First-principles data

- monoclinic SbSe2 in C2/m: r²SCAN+rVV10 exfoliation energy 17.8 meV/Å²
- monoclinic vanadium fluoride VF4 in P2_1/c: r²SCAN+U+rVV10 exfoliation energy 16.1 meV/Å²